Simulation summary

With r2SCAN, we obtain for TaNbS (space group No. 129) an electron occupation of the 5d subshell per tantalum atom of 4.0, a centre of gravity of the occupied Ta 5d states with respect to the Fermi energy of -2.23 eV, an electron occupation of the 4d subshell per niobium atom of 4.2, a centre of gravity of the occupied Nb 4d states with respect to the Fermi energy of -3.14 eV, an electron occupation of the 3p subshell per sulfur atom of 4.4 and a centre of gravity of the occupied S 3p states with respect to the Fermi energy of -5.48 eV.

With r2SCAN, we obtain for La2Zn4GaAl3 (space group No. 115) an electron occupation of the 5d subshell per lanthanum atom of 2.5, a centre of gravity of the occupied La 5d states with respect to the Fermi energy of -2.09 eV, an electron occupation of the 4f subshell per lanthanum atom of 0.1, a centre of gravity of the occupied La 4f states with respect to the Fermi energy of -1.56 eV, an electron occupation of the 3d subshell per zinc atom of 9.9 and a centre of gravity of the occupied Zn 3d states with respect to the Fermi energy of -7.54 eV.